trivanadium pentoxide (V3O5) (space group P-1) / r2SCAN+U / shear modulus 92 GPa / Young's modulus 241 GPa
NbPd3Te3 (space group Pmma) / r2SCAN+rVV10 / density 8.49 g/cm³ / energy above competing phases 131 meV/atom / cohesive energy 4.28 eV/atom / states at Fermi level 0.44 per eV per atom
C19N(0 1 0) (space group P-1), differently terminated / r2SCAN+rVV10 (remark: may be polar) / surface energy 3.43 J/m2
Cr2Mn3H5 (space group I4/mmm), double counting: fixed, bands: r2scan, kelvin: 600 / r2SCAN+DMFT at 600 K with a fixed double counting, paramagnetic / paramagnet's gap by DMFT 0.0 eV / paramagnet's largest lasting local moment along one axis by DMFT 1.15 μB / largest instantaneous local moment along one axis by DMFT 2.31 μB
In3C (space group R-3m) / r²SCAN / density 6.48 g/cm³ / energy above competing phases 265 meV/atom / cohesive energy 3.44 eV/atom / states at Fermi level 0.24 per eV per atom
vanadium dioxide (VO2) (space group P4/mnc) / r2SCAN+U / shear modulus 65 GPa / Young's modulus 172 GPa
ordered BaTe0.2S0.8 (space group R-3m) / r2SCAN+rVV10 / volume 34.6 Å³/atom
Cs5Ag5ZnAs4 (space group P21/m) / r2SCAN+rVV10 / calculated band gap 1.66 eV
Sr4O3 (space group P63/mmc) / r²SCAN / magnetic moment 0.00 μB/atom
CaCoCrWSe6 (space group P-31c) / r²SCAN / formation energy -0.75 eV/atom
Ga2N (space group C2221) / r²SCAN / formation energy -0.40 eV/atom
double perovskite Sr2YSbO6 / r²SCAN / volume 14.1 Å³/atom
MgPtMoO6 (space group P-1) / r²SCAN / magnetic moment 0.00 μB/atom
(CH4ON2)2(As4O6) (space group P42/nmc) / HSE06+D3 / calculated least direct gap 5.18 eV / density 2.17 g/cm³ / energy above competing phases 84 meV/atom
bismuth diselenide (BiSe2) (space group C2/m) / r2SCAN+D4 / bulk modulus 22 GPa
IrCuSi2 (space group Pmc21) / r²SCAN / magnetic moment 0.00 μB/atom
Sr2CoPdAs2 (space group P-6m2) / GGA-PBEsol / volume 22.1 Å³/atom
CoGaTaS5 (space group P3m1) / r2SCAN+rVV10 (remark: the magnetic order is undecided) / largest atomic moment 0.32 μB / magnetisation 0.05 T / size of the spin polarisation at Fermi level 63 % / lead of parallel spins over the best other order 0.0 meV per magnetic atom
FeO (space group Ama2) / r2SCAN+U / shear modulus 32 GPa / Young's modulus 89 GPa [experiment: FeO (wüstite, Fm-3m): shear modulus 47 GPa (298 K, polycrystalline average)]
GaTiTaO6 (space group P42nm) / r2SCANh / volume 10.6 Å³/atom
Zn4TiO5 (space group Pmn21) / r2SCAN+U / magnetic moment 0.00 μB/atom
Pd3Hg4 (space group P4/mmm) / r2SCAN+rVV10 / magnetic moment 0.00 μB/atom
V6InSn(2 1 0) (space group Pm-3) / r²SCAN / work function 4.22 eV
FeSc2GaO6 (space group Ibca) / r2SCAN+U / formation energy -2.89 eV/atom
CrVO4-type GaPO4 (space group Cmcm) / diffusion Monte Carlo on cohesion (with LDA's fixed nodes) / cohesive energy by diffusion Monte Carlo 5.35 eV per atom
ordered Mg0.5Zn0.5S (space group Pna21) / r2SCANh / calculated band gap 4.11 eV
TaOI2Cl (space group C2/m) / r2SCAN+rVV10 / calculated band gap 1.40 eV
BiAlSe2F4 (space group P1) / r2SCAN+rVV10 / magnetic moment 0.00 μB/atom
CoMnO3 (space group R-3) / the RPA on the spins' coupling (on r2SCAN+U's orbitals) / lead of parallel spins by the RPA -84 meV per magnetic atom
Tl2Hg3Te4 (space group C2/c) / GGA-PBEsol / density 9.00 g/cm³ / energy above competing phases 12 meV/atom
Ni3Pd4Cu (space group P4mm) / r²SCAN / density 10.66 g/cm³ / energy above competing phases 25 meV/atom / cohesive energy 4.30 eV/atom / states at Fermi level 0.67 per eV per atom
Y2AgNiO5 (space group Immm) / r2SCAN+U / density 5.77 g/cm³ / energy above competing phases 99 meV/atom